Relaxed structures from a DFT study of these cases:
- an O vacancy with added H near the interface of orthorhombic Hf0.5Zr0.5O2(100) on amorphous SiO2
- an O vacancy near the interface of orthorhombic Hf0.5Zr0.5O2(100) on amorphous SiO2

They can include metastable forms and reference structures, such as a clean host or a free molecule. Learned potentials proposed many of the starting structures, and made any amorphous part.

A periodic cell (HHf25O173Si37Zr25, charge +1), relaxed in r2SCAN:
261
Lattice="11.3069 0 0 0.0483 11.343 0 0 0 25.8547" pbc="T T T"
O 11.177 10.277 0.033
O 6.723 1.066 0.157
O 2.864 6.008 0.158
O 4.935 7.651 0.213
O 7.254 8.837 0.245
O 9.298 1.879 0.282
O 0.328 6.775 0.315
O 4.866 4.107 0.401
O 2.438 10.918 0.369
Zr 2.42 1.84 0.942
Zr 9.107 4.116 0.932
Hf 1.082 4.966 0.924
Hf 3.546 9.289 1.031
Zr 11.285 8.606 1.177
Zr 4.638 5.84 1.278
Zr 6.827 10.689 1.262
Hf 10.46 0.61 1.429
Hf 5.909 2.772 1.351
Hf 8.224 7.397 1.388
O 8.793 10.735 1.739
O 4.25 1.589 1.776
O 10.912 3.684 1.82
O 6.588 6.194 1.849
O 1.853 8.447 1.876
O 7.687 3.318 2.423
O 2.028 3.412 2.436
O 5.314 10.089 2.399
O 0.932 1.089 2.462
O 8.893 5.607 2.577
O 4.158 7.92 2.644
O 9.907 7.924 2.551
O 6.487 1.018 2.745
O 3.214 5.591 2.662
O 11.032 10.233 2.688
O 0.703 6.123 2.933
O 5.289 4.021 3.006
O 7.479 8.676 2.959
O 3.004 10.729 3.04
O 9.784 1.615 3.111
Zr 4.595 0.507 3.608
Zr 0.261 2.852 3.607
Zr 7.058 5.113 3.635
Zr 2.417 7.336 3.603
Zr 9.264 9.694 3.711
Hf 5.642 8.594 3.945
Hf 7.949 1.811 4.012
Hf 3.427 4.082 4.005
Hf 10.306 6.3 4.001
Hf 1.248 10.886 3.979
O 3.495 1.988 4.46
O 10.326 4.236 4.51
O 5.821 6.534 4.464
O 1.235 8.796 4.498
O 8.094 11.098 4.537
O 0.505 1.286 5.043
O 9.57 8.09 5.049
O 5.063 10.338 5.033
O 7.295 3.553 5.053
O 2.759 5.82 5.122
O 1.675 3.563 5.225
O 8.467 5.826 5.217
O 6.183 1.291 5.34
O 3.937 8.091 5.251
O 10.702 10.387 5.288
O 4.68 4.254 5.718
O 0.185 6.52 5.715
O 6.963 8.812 5.669
O 2.462 11.082 5.727
O 9.166 2.013 5.771
Zr 2.314 1.804 6.27
Zr 9.105 4.082 6.283
Zr 4.584 6.355 6.266
Zr 0.07 8.63 6.27
Zr 6.856 10.88 6.28
Hf 10.363 0.63 6.622
Hf 5.853 2.881 6.643
Hf 1.385 5.15 6.637
Hf 8.127 7.422 6.579
Hf 3.643 9.681 6.6
O 6.436 6.219 7.109
O 1.93 8.545 7.125
O 4.141 1.727 7.186
O 10.959 3.989 7.163
O 8.669 10.861 7.214
O 0.825 1.146 7.625
O 9.895 7.934 7.631
O 7.617 3.432 7.704
O 3.163 5.665 7.703
O 5.392 10.247 7.669
O 2.03 3.4 7.914
O 8.779 5.674 7.856
O 4.294 7.989 7.851
O 11.024 10.222 7.857
O 6.523 1.165 7.99
O 7.513 8.569 8.305
O 5.254 3.948 8.434
O 0.766 6.251 8.354
O 3.041 10.818 8.389
O 9.762 1.77 8.463
Zr 0.223 2.912 8.896
Zr 6.935 5.22 8.909
Zr 2.521 7.447 8.873
Zr 9.189 9.745 8.914
Zr 4.729 0.636 8.964
Hf 10.222 6.405 9.16
Hf 1.197 10.849 9.165
Hf 7.904 1.924 9.303
Hf 3.438 4.062 9.345
Hf 5.702 8.739 9.269
O 1.214 8.784 9.648
O 5.717 6.638 9.678
O 10.282 4.304 9.862
O 3.536 1.98 9.993
O 0.548 1.239 10.163
O 9.635 8.133 10.212
O 2.74 5.839 10.269
O 5.118 10.473 10.295
O 8.402 6.021 10.419
O 10.669 10.349 10.397
O 7.369 3.695 10.455
O 3.9 8.222 10.521
O 6.249 1.47 10.644
O 1.612 3.559 10.616
H 10.134 2.51 10.901
O 7.112 9.042 10.864
O 4.694 4.323 11.046
O 11.303 6.518 11.027
O 2.228 10.87 11.138
O 9.269 2.221 11.235
Zr 4.466 6.438 11.446
Zr 0.164 8.616 11.442
Zr 2.185 1.585 11.531
Zr 9.003 4.441 11.572
Zr 6.738 10.996 11.683
Hf 10.119 0.327 11.777
Hf 8.24 7.642 11.818
Hf 1.271 5.276 11.87
Hf 5.913 3.08 12.136
O 6.408 6.462 12.152
O 1.867 8.207 12.267
Hf 3.368 9.537 12.302
O 10.861 4.017 12.528
O 8.492 11.142 12.543
O 0.309 1.52 12.674
O 3.049 5.823 12.854
O 9.897 8.217 12.876
O 3.488 1.051 12.968
O 8.782 5.91 13.047
O 11.046 10.311 13.016
O 5.149 10.428 13.107
O 6.099 1.305 13.158
O 7.46 3.903 13.237
O 4.618 7.814 13.157
O 1.906 3.338 13.278
Si 0.294 2.925 13.457
O 7.277 8.416 13.481
O 4.553 3.465 13.594
Si 6.114 7.342 13.557
Si 4.798 0.543 13.802
O 0.83 5.884 13.782
Si 10.372 9.245 14.062
O 2.676 9.888 14.143
Si 7.803 5.241 14.192
Si 2.309 6.151 14.34
Si 3.179 3.543 14.406
O 6.493 6.142 14.624
O 0.333 8.653 14.841
O 11.05 2.731 14.909
O 9.229 9.589 15.146
O 2.906 4.915 15.204
O 2.6 7.474 15.192
Si 1.899 8.94 15.183
O 4.756 0.694 15.424
O 2.859 2.37 15.476
O 8.672 5.018 15.52
O 0.368 0.299 15.974
Si 11.068 1.771 16.217
Si 4.093 1.851 16.387
O 5.047 3.173 16.547
O 9.538 7.358 16.479
O 9.51 1.576 16.598
Si 9.235 8.948 16.659
O 1.815 9.572 16.687
Si 9.418 5.774 16.766
O 10.805 4.992 17.058
Si 0.577 10.508 17.152
O 0.552 2.617 17.341
O 7.493 3.079 17.313
O 7.809 9.155 17.445
O 10.484 9.69 17.398
Si 6.037 3.589 17.763
O 3.66 1.409 17.886
Si 8.687 2.163 17.858
Si 11.081 3.796 18.139
O 6.104 5.164 18.163
O 8.647 5.571 18.151
O 0.897 11.331 18.507
O 8.053 0.93 18.671
O 9.726 3.081 18.711
Si 7.084 8.918 18.912
Si 7.339 5.812 19.035
O 5.561 2.745 19.055
O 5.468 9.059 19.179
O 7.322 7.385 19.317
Si 4.249 1.85 19.355
O 0.663 4.318 19.35
O 1.266 6.899 19.685
O 7.794 9.96 19.924
Si 8.445 0.067 19.977
Si 0.319 10.951 19.972
O 4.707 0.53 20.139
O 0.545 9.372 20.078
O 10.072 11.263 20.054
O 3.288 2.662 20.395
O 7.473 5.056 20.448
Si 1.157 5.435 20.374
O 3.08 8.725 20.397
Si 1.545 8.233 20.568
Si 4.686 8.786 20.6
O 2.626 5.105 20.928
O 0.985 0.441 21.138
O 5.077 4.366 21.202
O 7.992 0.897 21.261
O 5.188 7.431 21.339
Si 3.566 3.912 21.428
Si 4.687 0.151 21.719
Si 6.576 4.609 21.712
O 0.172 5.521 21.662
O 5.059 9.923 21.698
O 1.082 7.934 22.099
O 7.204 3.248 22.288
O 3.261 0.415 22.374
Si 7.236 1.651 22.434
Si 1.69 0.651 22.558
O 5.75 1.034 22.555
Si 0.447 6.62 22.825
O 6.488 5.762 22.851
Si 5.457 7.014 22.885
O 3.378 3.675 23.028
O 1.395 2.131 23.149
O 4.077 6.678 23.645
O 10.393 6.78 23.676
O 6.166 8.216 23.735
O 1.222 10.92 23.671
O 8.094 1.381 23.787
O 1.599 6.193 23.863
Si 2.51 2.849 24.122
Si 2.813 6.936 24.654
O 3.31 1.733 24.962
O 2.642 8.468 25.154
Si 5.875 8.676 25.237
Si 7.922 1.899 25.279
Si 10.181 6.445 25.261
Si 1.131 11.103 25.255
O 1.868 3.583 25.478
O 10.676 4.793 25.509
O 7.43 3.402 25.635
O 5.201 10.102 25.622
O 0.587 1.229 25.785
O 8.633 5.899 25.811
O 9.675 7.992 25.851

A periodic cell (HHf25O173Si37Zr25, charge +1), relaxed in r2SCAN:
261
Lattice="11.3069 0 0 0.0483 11.343 0 0 0 25.8547" pbc="T T T"
O 9.672 8.004 -0.001
O 11.172 10.287 0.029
O 6.716 1.083 0.148
O 2.861 6.018 0.163
O 4.93 7.663 0.221
O 9.292 1.891 0.282
O 0.322 6.784 0.318
O 7.248 8.848 0.255
O 4.864 4.123 0.396
O 2.433 10.928 0.371
Zr 2.417 1.852 0.94
Zr 9.1 4.131 0.932
Hf 1.078 4.973 0.914
Hf 3.544 9.302 1.037
Zr 11.284 8.618 1.177
Hf 5.905 2.788 1.347
Zr 4.635 5.849 1.282
Zr 6.82 10.709 1.256
Hf 10.455 0.621 1.426
Hf 8.222 7.411 1.394
O 8.786 10.745 1.739
O 4.247 1.604 1.773
O 10.904 3.699 1.817
O 6.585 6.207 1.85
O 1.851 8.456 1.877
O 7.681 3.335 2.421
O 2.02 3.431 2.429
O 5.316 10.102 2.399
O 0.926 1.107 2.458
O 8.886 5.623 2.582
O 9.905 7.941 2.556
O 6.484 1.036 2.736
O 3.213 5.606 2.669
O 4.155 7.938 2.654
O 11.032 10.247 2.68
O 0.696 6.138 2.941
O 5.282 4.036 3.002
O 7.479 8.675 2.98
O 3.002 10.743 3.035
O 9.778 1.629 3.108
Zr 4.593 0.526 3.607
Zr 0.253 2.871 3.603
Zr 7.049 5.13 3.639
Zr 2.413 7.343 3.605
Zr 9.26 9.713 3.711
Hf 7.942 1.831 4.008
Hf 3.417 4.094 4.008
Hf 10.298 6.317 4.004
Hf 5.64 8.606 3.953
Hf 1.246 10.905 3.971
O 3.478 2.001 4.452
O 10.315 4.253 4.509
O 5.812 6.545 4.469
O 1.236 8.812 4.5
O 8.08 11.114 4.532
O 0.498 1.303 5.035
O 5.058 10.353 5.026
O 7.29 3.574 5.056
O 2.74 5.83 5.128
O 9.562 8.109 5.062
O 1.665 3.577 5.227
O 8.456 5.854 5.23
O 6.165 1.317 5.322
O 3.935 8.096 5.261
O 10.696 10.403 5.265
O 4.675 4.269 5.713
O 0.163 6.531 5.728
O 6.95 8.826 5.706
O 2.454 11.098 5.724
O 9.153 2.029 5.766
Zr 2.301 1.826 6.275
Zr 9.104 4.103 6.289
Zr 4.566 6.354 6.269
Zr 0.069 8.646 6.255
Zr 6.847 10.917 6.279
Hf 10.367 0.652 6.6
Hf 5.859 2.9 6.649
Hf 8.114 7.438 6.593
Hf 3.629 9.695 6.588
Hf 1.354 5.151 6.653
O 6.42 6.262 7.119
O 1.92 8.554 7.125
O 4.135 1.753 7.18
O 10.941 3.974 7.167
O 8.672 10.853 7.197
O 0.823 1.15 7.61
O 5.383 10.253 7.644
O 7.623 3.457 7.715
O 3.136 5.676 7.704
O 9.876 7.98 7.666
O 11.057 10.231 7.804
O 1.992 3.408 7.934
O 8.774 5.713 7.864
O 4.261 8 7.869
O 6.531 1.177 7.963
O 9.762 1.729 8.446
O 5.24 3.978 8.419
O 0.736 6.276 8.358
O 7.502 8.583 8.418
O 3.06 10.821 8.385
Zr 4.744 0.662 8.942
Zr 6.934 5.246 8.922
Zr 2.477 7.453 8.884
Zr 9.248 9.758 8.865
Zr 0.184 2.901 8.952
Hf 1.212 10.862 9.134
Hf 10.196 6.454 9.199
Hf 5.648 8.736 9.224
Hf 7.933 1.968 9.329
Hf 3.417 4.071 9.337
O 1.174 8.797 9.644
O 5.699 6.645 9.695
O 10.312 4.368 9.824
O 3.526 1.981 9.977
O 0.618 1.236 10.136
O 2.723 5.856 10.269
O 9.548 8.199 10.295
O 10.658 10.428 10.337
O 5.186 10.49 10.26
O 7.311 3.737 10.42
O 8.435 5.979 10.44
O 6.197 1.534 10.603
O 1.607 3.572 10.628
O 3.897 8.247 10.561
O 4.65 4.318 11.04
O 11.297 6.582 11.036
O 9.144 2.194 11.131
O 6.861 8.863 11.144
O 2.226 10.855 11.127
Zr 2.19 1.592 11.519
Zr 9.068 4.258 11.5
Zr 4.463 6.424 11.451
Zr 0.14 8.71 11.455
Hf 10.051 0.449 11.683
Zr 6.736 11.141 11.659
Hf 1.238 5.299 11.865
Hf 8.347 7.465 11.937
H 6.244 8.744 11.891
Hf 5.92 3.124 12.118
O 6.399 6.259 12.197
O 1.837 8.264 12.289
Hf 3.338 9.569 12.304
O 10.891 3.997 12.522
O 8.485 11.082 12.498
O 0.307 1.503 12.647
O 3.013 5.846 12.845
O 9.958 8.162 12.944
O 3.482 0.969 12.955
O 8.827 5.772 13.045
O 10.989 10.333 12.951
O 6.077 1.308 13.113
O 5.203 10.396 13.078
O 4.699 7.737 13.181
O 1.928 3.306 13.271
O 7.515 3.764 13.264
Si 0.317 2.898 13.443
O 4.554 3.455 13.58
Si 6.137 7.117 13.62
O 7.327 8.172 13.577
Si 4.805 0.505 13.786
O 0.807 5.876 13.792
Si 10.384 9.29 14.058
Si 7.87 5.086 14.207
O 2.743 9.887 14.184
Si 2.288 6.146 14.342
Si 3.187 3.533 14.401
O 6.522 5.924 14.677
O 11.081 2.714 14.9
O 0.358 8.75 14.852
O 9.23 9.605 15.142
O 2.906 4.908 15.189
O 2.58 7.466 15.199
Si 1.928 8.955 15.209
O 4.787 0.682 15.404
O 2.884 2.355 15.47
O 8.772 4.945 15.526
O 0.389 0.289 15.975
Si 11.095 1.765 16.214
Si 4.122 1.837 16.375
O 9.55 7.347 16.448
O 5.074 3.159 16.537
O 9.536 1.574 16.592
Si 9.244 8.938 16.644
O 1.843 9.572 16.72
Si 9.461 5.764 16.764
O 10.859 5.016 17.095
Si 0.585 10.499 17.157
O 0.578 2.618 17.334
O 7.515 3.068 17.311
O 7.821 9.139 17.438
O 10.494 9.674 17.393
Si 6.059 3.578 17.758
O 3.687 1.395 17.875
Si 8.715 2.159 17.854
Si 11.115 3.792 18.147
O 8.664 5.57 18.136
O 6.123 5.153 18.158
O 0.879 11.34 18.507
O 8.09 0.921 18.666
O 9.751 3.081 18.704
Si 7.095 8.908 18.906
O 5.58 2.734 19.048
Si 7.36 5.804 19.026
O 5.478 9.047 19.176
Si 4.264 1.844 19.347
O 7.335 7.376 19.315
O 0.69 4.29 19.374
O 1.274 6.885 19.686
O 7.798 9.955 19.916
Si 8.455 0.059 19.979
Si 0.326 10.944 19.976
O 4.713 0.525 20.138
O 0.566 9.366 20.061
O 10.078 11.239 20.092
O 3.305 2.664 20.383
O 7.492 5.053 20.443
Si 1.17 5.425 20.386
O 3.093 8.711 20.395
Si 1.557 8.224 20.563
Si 4.698 8.78 20.598
O 2.64 5.106 20.942
O 1.002 0.434 21.134
O 5.092 4.367 21.191
O 7.988 0.897 21.253
O 5.2 7.428 21.345
Si 3.583 3.909 21.423
Si 4.694 0.148 21.718
Si 6.589 4.612 21.706
O 0.181 5.518 21.67
O 5.068 9.92 21.694
O 1.086 7.936 22.094
O 7.211 3.25 22.285
O 3.271 0.41 22.378
Si 7.24 1.653 22.43
Si 1.7 0.651 22.557
O 5.754 1.035 22.554
O 6.497 5.761 22.849
Si 0.451 6.625 22.827
Si 5.464 7.013 22.89
O 3.399 3.667 23.024
O 1.406 2.135 23.141
O 4.083 6.68 23.652
O 10.396 6.793 23.677
O 6.172 8.214 23.745
O 1.223 10.927 23.671
O 8.097 1.386 23.785
O 1.601 6.204 23.868
Si 2.518 2.853 24.116
Si 2.817 6.946 24.657
O 3.311 1.738 24.964
O 2.644 8.478 25.156
Si 5.873 8.683 25.242
Si 7.919 1.912 25.273
Si 10.178 6.458 25.261
Si 1.128 11.113 25.254
O 1.869 3.593 25.468
O 10.67 4.803 25.503
O 7.429 3.417 25.63
O 5.199 10.111 25.62
O 0.584 1.24 25.781
O 8.63 5.914 25.814

A periodic cell (HHf25O173Si37Zr25, charge +1), relaxed in r2SCAN:
261
Lattice="11.3069 0 0 0.0483 11.343 0 0 0 25.8547" pbc="T T T"
O 9.685 7.99 -0.002
O 11.182 10.279 0.03
O 6.733 1.063 0.161
O 2.874 6.009 0.154
O 4.947 7.651 0.213
O 7.265 8.838 0.249
O 9.305 1.878 0.283
O 0.339 6.775 0.313
O 4.87 4.102 0.411
O 2.443 10.917 0.369
Zr 2.43 1.84 0.945
Zr 9.117 4.115 0.935
Hf 1.091 4.968 0.929
Hf 3.554 9.289 1.032
Zr 11.296 8.607 1.174
Zr 4.647 5.84 1.276
Zr 6.836 10.688 1.268
Hf 10.468 0.61 1.432
Hf 5.918 2.769 1.359
Hf 8.234 7.394 1.388
O 8.803 10.734 1.743
O 4.258 1.584 1.782
O 10.922 3.68 1.824
O 6.599 6.185 1.848
O 1.864 8.44 1.875
O 7.699 3.314 2.432
O 2.037 3.408 2.445
O 5.325 10.086 2.407
O 0.942 1.087 2.467
O 9.919 7.923 2.549
O 8.905 5.603 2.574
O 4.17 7.914 2.64
O 6.495 1.018 2.749
O 3.229 5.581 2.665
O 11.047 10.231 2.682
O 0.715 6.116 2.932
O 5.3 4.006 3.018
O 7.489 8.668 2.961
O 3.015 10.723 3.041
O 9.794 1.612 3.117
Zr 4.603 0.505 3.614
Zr 0.274 2.848 3.611
Zr 7.064 5.107 3.638
Zr 2.434 7.324 3.599
Zr 9.275 9.694 3.708
Hf 5.651 8.589 3.947
Hf 7.957 1.811 4.018
Hf 3.437 4.072 4.014
Hf 10.316 6.296 3.997
Hf 1.26 10.887 3.979
O 3.497 1.977 4.47
O 10.341 4.233 4.516
O 5.825 6.527 4.462
O 1.25 8.789 4.492
O 8.098 11.095 4.532
O 9.582 8.084 5.047
O 5.071 10.337 5.04
O 0.515 1.283 5.051
O 7.305 3.553 5.072
O 2.761 5.811 5.126
O 1.687 3.552 5.24
O 8.476 5.822 5.202
O 3.945 8.085 5.249
O 6.189 1.293 5.345
O 10.714 10.382 5.268
O 4.687 4.243 5.725
O 0.186 6.509 5.721
O 6.966 8.808 5.664
O 2.468 11.073 5.735
O 9.174 2.009 5.772
Zr 0.101 8.623 6.245
Zr 2.32 1.798 6.291
Zr 9.126 4.083 6.283
Zr 4.58 6.346 6.27
Zr 6.863 10.884 6.279
Hf 10.38 0.629 6.612
Hf 8.125 7.412 6.558
Hf 3.661 9.675 6.606
Hf 5.867 2.88 6.661
Hf 1.381 5.129 6.655
O 6.442 6.211 7.093
O 1.947 8.54 7.124
O 4.154 1.727 7.2
O 10.961 3.96 7.179
O 8.691 10.826 7.187
O 0.833 1.131 7.637
O 9.897 7.961 7.634
O 7.647 3.43 7.739
O 3.162 5.655 7.705
O 5.415 10.236 7.68
O 8.799 5.69 7.829
O 11.07 10.2 7.811
O 4.297 7.979 7.854
O 6.549 1.155 7.999
O 2.01 3.388 7.951
O 0.77 6.268 8.345
O 7.521 8.546 8.293
O 5.261 3.95 8.433
O 3.069 10.814 8.393
O 9.767 1.717 8.451
Zr 9.258 9.665 8.82
Zr 6.955 5.239 8.908
Zr 2.518 7.444 8.88
Zr 4.762 0.635 8.973
Zr 0.19 2.885 8.963
Hf 10.234 6.4 9.172
Hf 1.224 10.847 9.151
Hf 7.934 1.988 9.33
Hf 3.442 4.053 9.35
Hf 5.71 8.718 9.277
O 1.204 8.799 9.645
O 5.715 6.631 9.674
O 10.313 4.356 9.821
H 8.22 11.31 9.762
O 3.566 1.972 10.005
O 0.596 1.214 10.181
O 9.643 8.136 10.214
O 2.745 5.831 10.265
O 10.615 10.42 10.331
O 5.14 10.46 10.306
O 7.311 3.715 10.427
O 8.425 5.983 10.397
O 3.895 8.211 10.53
O 1.619 3.55 10.634
O 6.277 1.411 10.658
O 7.123 9.03 10.846
O 11.333 6.557 11.02
O 9.191 2.195 11.114
O 4.686 4.308 11.065
O 2.245 10.86 11.143
Zr 0.141 8.683 11.437
Zr 2.218 1.587 11.54
Zr 9.058 4.296 11.507
Zr 4.472 6.418 11.451
Hf 10.17 0.494 11.689
Hf 8.268 7.595 11.802
Zr 6.683 10.932 11.762
Hf 1.264 5.29 11.869
Hf 5.932 3.055 12.139
O 6.415 6.464 12.134
O 1.833 8.243 12.281
Hf 3.353 9.521 12.318
O 8.514 11.149 12.353
O 10.89 4.008 12.517
O 0.361 1.524 12.703
O 3.034 5.856 12.85
O 9.9 8.225 12.871
O 3.501 1.041 12.986
O 8.804 5.857 12.984
O 11.001 10.362 12.958
O 6.104 1.284 13.191
O 7.459 3.87 13.236
O 4.629 7.808 13.164
O 5.157 10.418 13.16
O 1.94 3.354 13.284
O 7.284 8.429 13.442
Si 0.333 2.942 13.463
Si 6.134 7.34 13.542
O 4.577 3.462 13.604
Si 4.795 0.545 13.843
O 0.823 5.877 13.79
Si 10.351 9.304 14.025
Si 7.837 5.222 14.15
O 2.687 9.905 14.161
Si 2.299 6.165 14.344
Si 3.205 3.563 14.414
O 6.539 6.143 14.599
O 0.314 8.728 14.818
O 11.066 2.763 14.908
O 9.206 9.63 15.118
O 2.934 4.942 15.2
O 2.561 7.493 15.196
Si 1.878 8.967 15.187
O 4.746 0.697 15.461
O 2.865 2.393 15.484
O 8.707 5.019 15.486
O 0.365 0.328 15.969
Si 11.076 1.805 16.215
Si 4.085 1.868 16.409
O 9.528 7.383 16.44
O 9.518 1.619 16.592
O 5.047 3.183 16.561
Si 9.216 8.972 16.625
Si 9.421 5.797 16.735
O 1.791 9.591 16.695
O 10.815 5.034 17.059
Si 0.551 10.533 17.147
O 0.562 2.651 17.337
O 7.494 3.098 17.328
O 7.79 9.167 17.417
O 10.455 9.718 17.379
Si 6.037 3.602 17.775
O 3.645 1.433 17.907
Si 8.703 2.196 17.862
Si 11.095 3.834 18.133
O 8.633 5.596 18.111
O 6.093 5.178 18.169
O 0.811 0.019 18.501
O 8.093 0.951 18.674
O 9.74 3.121 18.71
Si 7.084 8.934 18.893
Si 7.341 5.83 19.018
O 5.563 2.754 19.066
O 5.47 9.077 19.177
O 0.688 4.348 19.34
O 7.324 7.402 19.305
Si 4.248 1.865 19.372
O 1.301 6.92 19.689
O 7.804 9.972 19.899
Si 8.454 0.078 19.98
Si 0.323 10.966 19.977
O 4.704 0.54 20.148
O 0.566 9.389 20.062
O 10.077 11.265 20.109
O 3.296 2.676 20.419
O 7.485 5.074 20.432
Si 1.179 5.456 20.374
O 3.096 8.758 20.422
Si 1.563 8.256 20.574
Si 4.705 8.808 20.606
O 2.64 5.12 20.944
O 1.012 0.453 21.131
O 5.092 4.381 21.209
O 7.971 0.899 21.258
O 5.202 7.447 21.34
Si 3.581 3.929 21.445
Si 4.699 0.164 21.729
Si 6.596 4.627 21.703
O 0.182 5.543 21.652
O 5.099 9.942 21.702
O 1.081 7.959 22.1
O 7.228 3.268 22.278
O 3.273 0.402 22.391
Si 7.238 1.671 22.433
Si 1.703 0.657 22.56
O 5.745 1.072 22.562
O 6.512 5.78 22.842
Si 0.456 6.636 22.822
Si 5.473 7.025 22.883
O 3.396 3.689 23.045
O 1.415 2.139 23.15
O 4.094 6.682 23.645
O 10.403 6.781 23.678
O 6.178 8.226 23.737
O 1.22 10.93 23.67
O 8.096 1.395 23.785
O 1.612 6.206 23.854
Si 2.526 2.855 24.129
Si 2.828 6.94 24.651
O 3.322 1.735 24.968
O 2.656 8.471 25.154
Si 5.886 8.679 25.24
Si 7.928 1.9 25.282
Si 10.192 6.444 25.261
Si 1.136 11.107 25.255
O 1.88 3.584 25.485
O 10.687 4.791 25.513
O 7.436 3.402 25.645
O 5.211 10.104 25.63
O 0.596 1.232 25.79
O 8.644 5.897 25.809
